Computed values

Rh6PtCu (C2/m) by MACE-MPA-0 (machine-learned potential) => shear modulus (Hill average) 113.9 GPa, Young's modulus (Hill average) 296.6 GPa, Poisson's ratio (Hill average) 0.302, longitudinal speed of sound in a polycrystal 5.572 km/s, transverse speed of sound in a polycrystal 2.967 km/s, elastic Debye temperature 409.0 K
Cd2Y3 (P4/mmm), at 6 GPa by GGA-PBEsol => volume 24 Å³ per atom